Calculated properties

r²SCAN predicts that the (101) surface of Pd5Cu4 (space group I4/mmm) (13.4 Å film) has a work function φ of 4.86 eV.
HSE06 predicts that a (110)-oriented cubic Ba2SrSeO6 surface (space group Fm-3m, No. 225) (11.8 Å thick layer) has a calculated bandgap of 3.17 eV.
vdW-DF2 gives a (110)-oriented tetragonal Pt4Sn surface (space group I4/m, No. 87) (8.9 Å thick layer) a work function φ of 5.07 eV.
HSE06 gives K2AuBr5 (space group I4mm) a hole effective mass (harmonic mean over directions) of 0.459 mₑ.
r2SCAN+SOC predicts that the (100) surface of Mg2PtPd3 (space group Cmmm) (8.0 Å film) has a work function φ of 4.33 eV.
vdW-DF2 predicts that the point defect v(Al)[0] in monoclinic TiAl2Cl8 (space group C2/c, No. 15) (44-atom supercell, elemental reference states) (remark: doubtful: it includes the strain energy of another functional's geometry) has a defect formation enthalpy ΔHf of 1.12 eV.
PBEsol predicts that the point defect Sb(Te) in tetragonal AgCd2AlTe4 (space group I-42m, No. 121) (sublattice concentration 1/16) has a calculated max. energy gap near EF of 0.748 eV and a calculated highest occupied to lowest unoccupied eigenvalue gap of 0.000 eV.
HSE06+D3(BJ) gives the point defect Si(In) in β-InSe (sublattice concentration 1/16) (remark: doubtful: it includes the strain energy of another functional's geometry) a substitution energy of 2.00 eV.
r²SCAN gives the point defect B(C) (site 1 of 2) in trigonal V8Ga2C3N3 (space group P-3m1, No. 164) (doped with 11.1% boron) a density of states N(E) averaged over approximately EF ± 0.4 eV of 0.610 states/eV per atom.
BEEF-vdW gives a (110) surface slab of MgPdAuZn (about 13 Å thick, with silver in place of the outermost gold) a work function φ of 4.41 eV.
LDA predicts that Al substituting for Sn in SnZrNb2S8 (space group P3m1) (1 in 4) (remark: doubtful: it includes the strain energy of another functional's geometry) has a substitution energy of -1.63 eV.
GW (G0W0@PBE) gives cubic BaCaScTaO6 (space group F-43m, No. 216) a calculated bandgap of 4.90 eV.
HSEsol predicts that the point defect Va(V)[0] (site 1 of 4) in triclinic V8GaC4 (space group P-1, No. 2) (26-atom supercell) has a density of states N(E) averaged over approximately EF ± 0.4 eV of 0.462 states/eV per atom.
r2SCAN+D3(BJ)-ATM predicts that the point defect Ti(i)[0] in tetragonal TiTe (space group P4/nmm, No. 129) (Te-rich environment, 32 atoms per supercell) has a defect formation enthalpy ΔHf of 3.52 eV.
PET-OMAD-S (machine-learned potential) gives monoclinic Ti5Se2S2 (space group C2/m, No. 12) a bulk modulus B0 of 70 GPa.
PET-OMat-S (machine-learned potential) gives the point defect v(Rh)[0] in cubic TiRhCu4 (space group F-43m, No. 216) (24-atom supercell, elemental reference states) a defect formation enthalpy ΔHf of 2.24 eV.
BLYP gives tetragonal MgTiCuIn (space group P4mm, No. 99) (remark: doubtful: it includes the strain energy of another functional's geometry) a formation enthalpy of -0.07 eV per atom.
optB86b-vdW predicts that a nanosheet of trigonal TaFeTe2 (space group P3m1, No. 156) (thickness of 2 layers) has a calculated bandgap of 0.00 eV.
HSE12s predicts that a (001)-oriented orthorhombic RuAl2 surface (space group Fddd, No. 70) (11.0 Å thick layer) (remark: doubtful: it includes the strain energy of another functional's geometry) has a γ_surf of 2.23 J/m².
HSE06+D3(BJ) gives rhombohedral Ga2SnI6 (space group R3, No. 146) a calculated max. energy gap near EF of 2.591 eV and a calculated highest occupied to lowest unoccupied eigenvalue gap of 2.591 eV.
r²SCAN predicts that a (110)-oriented cubic IrIn2 surface (space group Fm-3m, No. 225) (6.7 Å thick layer) has a mean nearest-neighbor separation of 2.708 Å, a distance between the top and bottom atomic planes of the slab of 4.464 Å and a shortest interatomic contact of 2.677 Å.
PBE0 predicts that 6H-ZnS (space group P63mc) has a calculated max. energy gap near EF of 4.012 eV and a calculated highest occupied to lowest unoccupied eigenvalue gap of 4.012 eV. In experiments on it, the band gap is 3.84 eV (6H).
TM predicts that a (110)-oriented tetragonal Ir3ZnGa2 surface (space group P4/mmm, No. 123) (4.3 Å thick layer) has a work function φ of 4.98 eV.
r2SCAN+D3(BJ)-ATM predicts that a (11-20)-oriented hexagonal YCuSi surface (space group P6_3/mmc, No. 194) (4.1 Å thick layer) has a calculated lowest direct bandgap of 0.498 eV.